| crystal | symmetry | theory | calculated energy band gap [eV] |
|---|---|---|---|
| LiAl3Cr2O8 | Imm2 | r²SCAN+U | 3.8 |
| Cs4I3Br | Pmm2 | hybrid DFT (HSE06) | 4.6 |
| Na2MgC4 | P-4m2 | DD-r²SCANH | 7.5 |
| HfNi3Au2 | Cmc21 | DFT (r2SCAN) | 0.0 |